1. CaCu5-type YCu5: r²SCAN shear modulus 47 GPa, Young's modulus 126 GPa
2. GdHfTa3C5 (R3m): r²SCAN shear modulus 197.9 GPa, Young's modulus 476 GPa
3. AuInTe2 (Ibam): r2SCAN+rVV10 shear modulus 13.4 GPa, Young's modulus 33.6 GPa
4. RbCeTe2 (R-3m): r2SCAN+rVV10 shear modulus 16.5 GPa, Young's modulus 42 GPa
5. Y2NiIr6 (R-3m): r²SCAN shear modulus 87 GPa, Young's modulus 233 GPa
6. KP2N3F2 (P31m): r²SCAN shear modulus 32 GPa, Young's modulus 75 GPa
7. YAuIn (P-62m), ISPIN = 1: r²SCAN shear modulus 45 GPa, Young's modulus 116 GPa
8. ScFe4P2 (P42/mnm), ISPIN = 1: r²SCAN shear modulus 120 GPa, Young's modulus 306 GPa